[r²SCAN] Y2AlGe2 [Immm]: volume per atom = 21.4 Å³ per atom
[r²SCAN] RuZrHfTe [P4/nmm]: volume per atom = 20.0 Å³ per atom
[r²SCAN] Mg4CuAg2Li5Ge4Te16 [P1]: volume per atom = 31.3 Å³ per atom
[r²SCAN] Pt2SmB2C [I4/mmm]: volume per atom = 13.1 Å³ per atom